Relaxed structures from a DFT study of Sn on Ti's site at the prismatic ⟨a⟩ edge dislocation in Ti (P63/mmc)

They can include metastable forms and reference structures, such as a clean host or a free molecule. Learned potentials proposed many of the starting structures, and made any amorphous part.

The defect in the dipole's cell (SnTi647), relaxed in PBEsol with the first 420 atoms held:
648
Lattice="39.0903 0 0 1.3669 30.2865 0 0 0 9.1859" pbc="T T T"
Ti 23.411 1.481 0.001
Ti 20.424 1.571 0.001
Ti 2.349 1.72 0.001
Ti 17.387 1.731 0.001
Ti 5.351 1.794 0.001
Ti 8.366 1.8 0.001
Ti 11.387 1.804 0.001
Ti 14.396 1.802 0.001
Ti 24.913 3.932 0.001
Ti 27.893 3.876 0.001
Ti 21.937 4.013 0.001
Ti 36.849 3.979 0.001
Ti 0.764 4.079 0.001
Ti 18.945 4.115 0.001
Ti 3.854 4.269 0.001
Ti 6.862 4.295 0.001
Ti 9.87 4.295 0.001
Ti 12.877 4.305 0.001
Ti 15.878 4.289 0.001
Ti 26.432 6.398 0.001
Ti 29.382 6.362 0.001
Ti 32.337 6.375 0.001
Ti 35.302 6.436 0.001
Ti 23.477 6.478 0.001
Ti 38.282 6.525 0.001
Ti 2.228 6.642 0.002
Ti 20.506 6.574 0.001
Ti 17.483 6.685 0.001
Ti 5.391 6.898 0.001
Ti 8.375 6.884 0.002
Ti 11.351 6.891 0.001
Ti 14.333 6.92 0.001
Ti 27.943 8.894 0.002
Ti 30.827 8.877 0.002
Ti 33.71 8.913 0.002
Ti 25.071 8.961 0.001
Ti 36.578 9 0.001
Ti 22.211 9.059 0.001
Ti 39.423 9.109 0.001
Ti 19.377 9.171 0.001
Ti 3.113 9.296 0.001
Ti 16.602 9.344 0.001
Ti 5.839 9.607 0.001
Ti 8.523 9.632 0
Ti 11.192 9.638 0.001
Ti 13.875 9.627 0
Ti 29.385 11.42 0.002
Ti 32.224 11.43 0.001
Ti 26.554 11.479 0.002
Ti 35.054 11.508 0.001
Ti 23.729 11.575 0.001
Ti 37.869 11.627 0.001
Ti 20.923 11.703 0.001
Ti 1.561 11.802 0.001
Ti 18.141 11.864 0.001
Ti 4.327 12.024 0.001
Ti 15.372 12.058 0
Ti 7.117 12.158 0
Ti 9.85 12.176 0
Ti 12.583 12.172 0
Ti 25.189 14.102 0.001
Ti 22.401 14.231 0.001
Ti 19.621 14.385 0.001
Ti 2.85 14.49 0
Ti 16.836 14.532 0
Ti 5.649 14.619 0
Ti 14.035 14.642 0
Ti 8.451 14.713 0
Ti 11.234 14.721 0
Ti 23.858 16.759 0.001
Ti 21.082 16.904 0.001
Ti 18.288 17.035 0.001
Ti 15.478 17.134 0
Ti 7.008 17.199 0
Ti 12.66 17.216 0
Ti 9.834 17.254 0
Ti 22.557 19.407 0.001
Ti 19.756 19.527 0.001
Ti 16.933 19.626 0.001
Ti 8.393 19.742 0
Ti 14.098 19.705 0
Ti 11.25 19.751 0
Ti 21.252 21.999 0.001
Ti 18.423 22.095 0.001
Ti 6.919 22.209 0
Ti 9.806 22.24 0
Ti 12.693 22.23 0
Ti 15.567 22.177 0
Ti 17.145 24.63 0.001
Ti 20.098 24.551 0.001
Ti 8.299 24.703 0.001
Ti 11.252 24.716 0.001
Ti 14.201 24.69 0
Ti 21.702 26.948 0.001
Ti 6.763 27.138 0.001
Ti 15.732 27.129 0.001
Ti 18.709 27.059 0.001
Ti 9.754 27.17 0.001
Ti 12.748 27.167 0.001
Ti 23.264 29.322 0.001
Ti 20.234 29.476 0.001
Ti 5.241 29.573 0.001
Ti 8.236 29.614 0.001
Ti 11.249 29.623 0.001
Ti 14.257 29.614 0.001
Ti 17.243 29.571 0.001
Ti 21.884 0.766 2.297
Ti 18.854 0.921 2.297
Ti 3.864 1.004 2.298
Ti 6.856 1.041 2.298
Ti 9.875 1.048 2.298
Ti 12.889 1.037 2.298
Ti 15.872 0.995 2.297
Ti 26.385 3.129 2.298
Ti 23.403 3.187 2.298
Ti 20.412 3.292 2.297
Ti 38.373 3.281 2.298
Ti 2.346 3.454 2.298
Ti 5.339 3.489 2.298
Ti 8.357 3.471 2.298
Ti 11.383 3.473 2.298
Ti 14.395 3.491 2.297
Ti 17.376 3.454 2.297
Ti 24.949 5.619 2.298
Ti 27.9 5.572 2.298
Ti 30.854 5.567 2.298
Ti 33.814 5.604 2.298
Ti 22 5.694 2.297
Ti 36.776 5.669 2.298
Ti 0.678 5.772 2.298
Ti 19.022 5.796 2.297
Ti 3.771 5.925 2.298
Ti 6.843 5.861 2.298
Ti 9.865 5.852 2.298
Ti 12.887 5.869 2.298
Ti 15.95 5.94 2.297
Ti 29.377 8.042 2.298
Ti 23.627 8.146 2.298
Ti 26.494 8.072 2.298
Ti 32.266 8.056 2.298
Ti 35.148 8.111 2.298
Ti 20.787 8.239 2.297
Ti 38.002 8.199 2.298
Ti 1.756 8.311 2.298
Ti 7.156 8.42 2.299
Ti 9.861 8.409 2.297
Ti 12.566 8.43 2.298
Ti 17.958 8.35 2.297
Ti 4.507 8.522 2.297
Ti 15.214 8.545 2.297
Ti 27.948 10.547 2.298
Ti 30.805 10.533 2.298
Ti 25.107 10.613 2.298
Ti 33.66 10.571 2.298
Ti 22.278 10.708 2.297
Ti 36.501 10.655 2.298
Ti 19.467 10.822 2.297
Ti 39.325 10.765 2.298
Ti 3.027 10.933 2.298
Ti 8.491 11.031 2.296
Ti 11.216 11.036 2.297
Ti 16.682 10.976 2.297
Ti 5.783 11.106 2.297
Ti 13.925 11.126 2.296
Ti 26.55 13.103 2.298
Ti 23.738 13.198 2.298
Ti 20.94 13.322 2.297
Ti 1.539 13.408 2.297
Ti 18.159 13.468 2.297
Ti 4.312 13.583 2.297
Ti 15.382 13.616 2.296
Ti 7.101 13.678 2.296
Ti 9.845 13.676 2.296
Ti 12.59 13.691 2.296
Ti 25.184 15.696 2.298
Ti 22.398 15.835 2.297
Ti 19.62 15.993 2.297
Ti 16.836 16.133 2.297
Ti 5.642 16.208 2.297
Ti 14.029 16.231 2.296
Ti 8.444 16.283 2.297
Ti 11.225 16.29 2.296
Ti 21.103 18.517 2.297
Ti 18.306 18.656 2.297
Ti 6.988 18.82 2.297
Ti 12.653 18.835 2.297
Ti 15.484 18.76 2.297
Ti 9.82 18.866 2.297
Ti 19.839 21.173 2.297
Ti 16.987 21.277 2.297
Ti 8.358 21.395 2.297
Ti 11.242 21.402 2.297
Ti 14.12 21.357 2.297
Ti 21.61 23.662 2.297
Ti 15.668 23.847 2.297
Ti 18.626 23.76 2.297
Ti 6.816 23.886 2.297
Ti 9.772 23.919 2.297
Ti 12.721 23.905 2.297
Ti 20.179 26.227 2.297
Ti 17.201 26.312 2.297
Ti 8.265 26.399 2.297
Ti 11.247 26.414 2.297
Ti 14.226 26.38 2.297
Ti 21.695 28.668 2.297
Ti 6.75 28.849 2.297
Ti 15.731 28.833 2.297
Ti 18.706 28.764 2.297
Ti 9.744 28.885 2.297
Ti 12.745 28.879 2.297
Ti 23.411 1.481 4.594
Ti 20.424 1.571 4.594
Ti 2.349 1.72 4.594
Ti 17.387 1.73 4.594
Ti 5.351 1.794 4.594
Ti 8.366 1.8 4.594
Ti 11.387 1.803 4.594
Ti 14.396 1.802 4.594
Ti 24.913 3.932 4.594
Ti 27.893 3.875 4.594
Ti 21.937 4.013 4.594
Ti 36.849 3.979 4.594
Ti 0.764 4.079 4.594
Ti 18.945 4.115 4.594
Ti 3.854 4.269 4.594
Ti 6.862 4.295 4.594
Ti 9.87 4.295 4.594
Ti 12.877 4.305 4.594
Ti 15.878 4.289 4.594
Ti 26.432 6.398 4.594
Ti 29.382 6.362 4.594
Ti 32.337 6.375 4.594
Ti 35.302 6.436 4.594
Ti 23.477 6.478 4.594
Ti 38.282 6.525 4.594
Ti 2.228 6.642 4.595
Ti 20.506 6.574 4.594
Ti 17.483 6.685 4.594
Ti 5.39 6.898 4.594
Ti 8.375 6.884 4.595
Ti 11.351 6.89 4.594
Ti 14.332 6.92 4.594
Ti 27.943 8.894 4.594
Ti 30.827 8.877 4.595
Ti 33.71 8.913 4.595
Ti 25.071 8.961 4.594
Ti 36.578 9 4.594
Ti 22.211 9.059 4.594
Ti 39.423 9.109 4.594
Ti 19.377 9.171 4.594
Ti 3.113 9.296 4.594
Ti 16.602 9.344 4.594
Ti 5.839 9.607 4.594
Ti 8.523 9.632 4.593
Ti 11.192 9.638 4.594
Ti 13.875 9.628 4.593
Ti 29.385 11.419 4.595
Ti 32.224 11.43 4.594
Ti 26.554 11.479 4.594
Ti 35.054 11.508 4.594
Ti 23.729 11.575 4.594
Ti 37.869 11.626 4.594
Ti 20.923 11.703 4.594
Ti 1.561 11.802 4.594
Ti 18.142 11.864 4.594
Ti 4.327 12.024 4.593
Ti 15.372 12.058 4.593
Ti 7.117 12.158 4.593
Ti 9.85 12.176 4.593
Ti 12.583 12.172 4.593
Ti 25.189 14.102 4.594
Ti 22.401 14.23 4.594
Ti 19.621 14.385 4.594
Ti 2.85 14.49 4.593
Ti 16.836 14.532 4.593
Ti 5.649 14.619 4.593
Ti 14.035 14.642 4.593
Ti 8.451 14.714 4.593
Ti 11.234 14.721 4.593
Ti 23.858 16.759 4.594
Ti 21.082 16.904 4.594
Ti 18.288 17.035 4.594
Ti 15.478 17.134 4.593
Ti 7.008 17.199 4.593
Ti 12.66 17.216 4.593
Ti 9.834 17.254 4.593
Ti 22.557 19.407 4.594
Ti 19.756 19.527 4.594
Ti 16.933 19.626 4.593
Ti 8.393 19.742 4.593
Ti 14.098 19.705 4.593
Ti 11.25 19.751 4.593
Ti 21.252 21.999 4.594
Ti 18.423 22.095 4.593
Ti 6.919 22.209 4.593
Ti 9.806 22.24 4.593
Ti 12.693 22.23 4.593
Ti 15.567 22.177 4.593
Ti 17.145 24.63 4.593
Ti 20.098 24.551 4.594
Ti 8.299 24.703 4.593
Ti 11.252 24.716 4.593
Ti 14.201 24.69 4.593
Ti 21.702 26.948 4.594
Ti 6.763 27.138 4.594
Ti 15.732 27.129 4.594
Ti 18.709 27.059 4.594
Ti 9.754 27.17 4.594
Ti 12.748 27.167 4.594
Ti 23.264 29.322 4.594
Ti 20.234 29.476 4.594
Ti 5.241 29.573 4.594
Ti 8.236 29.614 4.594
Ti 11.249 29.623 4.594
Ti 14.257 29.615 4.594
Ti 17.243 29.571 4.594
Ti 21.884 0.766 6.89
Ti 18.854 0.92 6.89
Ti 3.864 1.004 6.89
Ti 6.856 1.041 6.891
Ti 9.875 1.048 6.891
Ti 12.889 1.037 6.89
Ti 15.872 0.995 6.89
Ti 26.385 3.129 6.891
Ti 23.403 3.187 6.89
Ti 20.412 3.292 6.89
Ti 38.373 3.281 6.891
Ti 2.346 3.454 6.891
Ti 5.339 3.489 6.891
Ti 8.357 3.471 6.891
Ti 11.383 3.473 6.891
Ti 14.395 3.491 6.89
Ti 17.376 3.454 6.89
Ti 24.949 5.619 6.891
Ti 27.901 5.572 6.891
Ti 30.854 5.567 6.891
Ti 33.814 5.604 6.891
Ti 22 5.694 6.89
Ti 36.776 5.669 6.891
Ti 0.678 5.773 6.891
Ti 19.022 5.796 6.89
Ti 3.771 5.925 6.891
Ti 6.843 5.861 6.89
Ti 9.865 5.852 6.891
Ti 12.887 5.869 6.891
Ti 15.95 5.94 6.89
Ti 29.377 8.042 6.891
Ti 23.627 8.146 6.891
Ti 26.494 8.072 6.891
Ti 32.266 8.056 6.891
Ti 35.148 8.111 6.891
Ti 20.787 8.239 6.89
Ti 38.002 8.199 6.891
Ti 1.756 8.311 6.891
Ti 7.156 8.42 6.893
Ti 9.861 8.409 6.89
Ti 12.566 8.43 6.89
Ti 17.958 8.35 6.89
Ti 4.507 8.522 6.89
Ti 15.214 8.545 6.89
Ti 27.948 10.547 6.891
Ti 30.805 10.533 6.891
Ti 25.107 10.613 6.891
Ti 33.66 10.571 6.891
Ti 22.278 10.708 6.89
Ti 36.501 10.655 6.891
Ti 19.467 10.822 6.89
Ti 39.325 10.765 6.891
Ti 3.027 10.933 6.891
Ti 8.491 11.031 6.889
Ti 11.216 11.037 6.89
Ti 16.682 10.977 6.89
Ti 5.783 11.106 6.89
Ti 13.925 11.126 6.889
Ti 26.55 13.103 6.891
Ti 23.738 13.198 6.891
Ti 20.94 13.322 6.89
Ti 1.539 13.408 6.89
Ti 18.159 13.468 6.89
Ti 4.312 13.583 6.89
Ti 15.382 13.616 6.889
Ti 7.101 13.678 6.889
Ti 9.845 13.676 6.89
Ti 12.59 13.691 6.889
Ti 25.184 15.696 6.891
Ti 22.398 15.835 6.89
Ti 19.62 15.993 6.89
Ti 16.835 16.133 6.89
Ti 5.642 16.209 6.89
Ti 14.029 16.231 6.89
Ti 8.444 16.283 6.89
Ti 11.226 16.29 6.89
Ti 21.103 18.517 6.89
Ti 18.306 18.656 6.89
Ti 6.988 18.82 6.89
Ti 12.653 18.835 6.89
Ti 15.484 18.76 6.89
Ti 9.82 18.866 6.89
Ti 19.839 21.173 6.89
Ti 16.987 21.277 6.89
Ti 8.358 21.395 6.89
Ti 11.242 21.402 6.89
Ti 14.12 21.357 6.89
Ti 21.61 23.662 6.89
Ti 15.668 23.847 6.89
Ti 18.626 23.76 6.89
Ti 6.816 23.886 6.89
Ti 9.772 23.919 6.89
Ti 12.721 23.905 6.89
Ti 20.179 26.227 6.89
Ti 17.201 26.312 6.89
Ti 8.265 26.399 6.89
Ti 11.247 26.414 6.89
Ti 14.226 26.38 6.89
Ti 21.695 28.668 6.89
Ti 6.75 28.849 6.89
Ti 15.731 28.832 6.89
Ti 18.706 28.764 6.89
Ti 9.744 28.885 6.89
Ti 12.745 28.879 6.89
Ti 26.388 1.419 0
Ti 29.379 1.397 -0.001
Ti 32.385 1.421 0.006
Ti 38.382 1.553 0.002
Ti 30.873 3.87 0.001
Ti 33.863 3.911 0.001
Ti 27.993 14.013 0.002
Ti 30.792 13.97 0.003
Ti 33.587 14.023 0.004
Ti 36.382 14.142 -0.001
Ti 39.161 14.311 0
Ti 26.634 16.628 0.002
Ti 29.415 16.565 0.005
Ti 32.157 16.574 0.005
Ti 34.916 16.656 0.007
Ti 1.382 16.983 0
Ti 4.19 17.102 0.002
Ti 30.783 19.224 0.006
Ti 33.481 19.232 0.018
Ti 25.331 19.263 0.001
Ti 38.983 19.457 0.015
Ti 26.787 21.73 0
Ti 29.433 21.845 0.007
Ti 24.065 21.891 0
Ti 4.045 22.137 0.003
Ti 26.201 24.335 0.003
Ti 29.263 24.406 0
Ti 32.276 24.442 0.018
Ti 35.319 24.427 0.027
Ti 23.085 24.453 0.001
Ti 38.446 24.467 0.024
Ti 5.338 24.654 -0.001
Ti 24.743 26.787 0.001
Ti 33.789 26.838 0.037
Ti 39.843 26.954 0.004
Ti 3.766 27.07 0.004
Ti 29.243 29.229 0.002
Ti 26.249 29.253 0
Ti 35.278 29.278 0
Ti 38.276 29.325 0.003
Ti 34.782 21.817 0.124
Ti 24.877 0.682 2.297
Ti 27.871 0.659 2.298
Ti 30.88 0.677 2.298
Ti 33.909 0.71 2.298
Ti 36.905 0.777 2.298
Ti 0.866 0.929 2.298
Ti 29.375 3.111 2.298
Ti 32.375 3.137 2.298
Ti 35.371 3.185 2.298
Ti 29.373 13.039 2.298
Ti 32.208 13.045 2.297
Ti 35.035 13.128 2.297
Ti 37.844 13.245 2.297
Ti 30.787 15.543 2.298
Ti 27.982 15.595 2.298
Ti 33.586 15.609 2.297
Ti 36.382 15.727 2.297
Ti 39.158 15.906 2.297
Ti 2.842 16.085 2.297
Ti 29.417 18.083 2.298
Ti 32.151 18.083 2.297
Ti 26.643 18.17 2.298
Ti 34.916 18.189 2.297
Ti 23.878 18.348 2.297
Ti 37.667 18.368 2.297
Ti 1.361 18.593 2.297
Ti 4.162 18.733 2.297
Ti 28.115 20.611 2.297
Ti 30.776 20.623 2.297
Ti 33.407 20.683 2.297
Ti 36.178 20.815 2.297
Ti 25.409 20.866 2.297
Ti 22.656 21.05 2.297
Ti 38.891 21.128 2.297
Ti 2.616 21.238 2.297
Ti 5.483 21.335 2.297
Ti 27.798 23.344 2.298
Ti 30.779 23.385 2.298
Ti 33.775 23.463 2.297
Ti 36.811 23.545 2.298
Ti 24.647 23.557 2.297
Ti 39.953 23.707 2.297
Ti 3.845 23.816 2.297
Ti 26.255 25.973 2.297
Ti 29.265 25.978 2.297
Ti 32.256 26 2.298
Ti 35.31 26.046 2.297
Ti 23.175 26.125 2.297
Ti 38.334 26.161 2.297
Ti 2.278 26.258 2.297
Ti 5.28 26.345 2.297
Ti 24.735 28.515 2.297
Ti 27.735 28.465 2.297
Ti 30.76 28.483 2.297
Ti 33.772 28.536 2.297
Ti 36.79 28.541 2.298
Ti 39.848 28.691 2.298
Ti 3.761 28.787 2.297
Ti 34.782 21.817 4.47
Ti 26.387 1.419 4.595
Ti 29.379 1.397 4.596
Ti 32.385 1.421 4.59
Ti 35.382 1.473 4.598
Ti 38.382 1.553 4.594
Ti 30.872 3.87 4.595
Ti 33.863 3.911 4.594
Ti 27.993 14.013 4.594
Ti 30.792 13.97 4.593
Ti 33.587 14.023 4.59
Ti 36.382 14.142 4.595
Ti 39.161 14.311 4.594
Ti 26.634 16.628 4.594
Ti 29.415 16.564 4.591
Ti 32.157 16.574 4.59
Ti 34.916 16.656 4.587
Ti 37.688 16.815 4.601
Ti 1.382 16.983 4.594
Ti 4.19 17.102 4.591
Ti 28.076 19.146 4.597
Ti 30.783 19.223 4.589
Ti 33.481 19.232 4.574
Ti 25.331 19.263 4.594
Ti 36.207 19.301 4.617
Ti 38.983 19.457 4.579
Ti 2.71 19.584 4.595
Ti 5.546 19.679 4.595
Ti 26.787 21.73 4.593
Ti 29.433 21.845 4.588
Ti 24.065 21.891 4.594
Ti 32.098 21.855 4.612
Ti 37.466 21.906 4.607
Ti 1.198 22.037 4.599
Ti 4.045 22.137 4.591
Ti 26.2 24.334 4.592
Ti 29.263 24.406 4.595
Ti 32.275 24.442 4.577
Ti 35.318 24.428 4.567
Ti 23.085 24.453 4.594
Ti 38.447 24.467 4.571
Ti 2.367 24.575 4.6
Ti 5.338 24.654 4.595
Ti 24.743 26.787 4.594
Ti 27.74 26.775 4.598
Ti 30.772 26.812 4.598
Ti 33.79 26.838 4.558
Ti 36.788 26.817 4.61
Ti 39.842 26.955 4.591
Ti 3.767 27.07 4.591
Ti 29.243 29.229 4.593
Ti 26.249 29.253 4.595
Ti 32.261 29.251 4.598
Ti 35.278 29.278 4.595
Ti 38.276 29.325 4.592
Ti 2.232 29.472 4.597
Ti 24.876 0.681 6.891
Ti 27.875 0.655 6.891
Ti 30.894 0.675 6.891
Ti 33.894 0.705 6.891
Ti 36.909 0.773 6.891
Ti 0.866 0.931 6.891
Ti 29.375 3.111 6.891
Ti 32.376 3.133 6.891
Ti 35.371 3.186 6.891
Ti 29.372 13.036 6.891
Ti 32.208 13.04 6.891
Ti 35.034 13.123 6.891
Ti 37.845 13.248 6.89
Ti 30.779 15.53 6.891
Ti 27.98 15.591 6.891
Ti 33.583 15.586 6.89
Ti 36.377 15.731 6.89
Ti 39.16 15.909 6.89
Ti 2.843 16.09 6.89
Ti 32.149 18.042 6.89
Ti 29.41 18.065 6.89
Ti 26.638 18.165 6.891
Ti 34.878 18.164 6.89
Ti 23.876 18.348 6.89
Ti 37.67 18.414 6.89
Ti 1.344 18.601 6.89
Ti 4.158 18.728 6.89
Ti 33.381 20.485 6.889
Ti 28.11 20.614 6.89
Ti 30.747 20.564 6.89
Ti 25.408 20.866 6.89
Ti 36.056 20.917 6.89
Ti 22.655 21.05 6.89
Ti 38.867 21.08 6.89
Ti 2.617 21.242 6.89
Ti 5.478 21.336 6.89
Ti 27.792 23.346 6.89
Ti 30.729 23.349 6.891
Sn 33.819 23.309 6.891
Ti 24.648 23.559 6.891
Ti 36.929 23.61 6.89
Ti 39.914 23.711 6.89
Ti 3.842 23.806 6.89
Ti 26.258 25.969 6.891
Ti 29.286 25.967 6.89
Ti 32.317 26.007 6.89
Ti 35.238 26.027 6.89
Ti 23.176 26.125 6.89
Ti 38.361 26.14 6.89
Ti 2.286 26.269 6.89
Ti 5.274 26.344 6.89
Ti 24.738 28.513 6.89
Ti 27.744 28.465 6.89
Ti 30.758 28.482 6.89
Ti 33.781 28.498 6.891
Ti 36.794 28.552 6.89
Ti 39.837 28.685 6.89
Ti 3.764 28.784 6.89
Ti 35.382 1.473 9.183
Ti 37.688 16.815 9.18
Ti 28.076 19.146 9.184
Ti 36.207 19.301 9.164
Ti 2.71 19.584 9.185
Ti 5.546 19.679 9.185
Ti 32.098 21.855 9.169
Ti 37.466 21.907 9.173
Ti 1.198 22.037 9.181
Ti 2.367 24.575 9.18
Ti 27.741 26.776 9.183
Ti 30.772 26.812 9.183
Ti 36.787 26.818 9.171
Ti 32.262 29.251 9.183
Ti 2.232 29.472 9.184
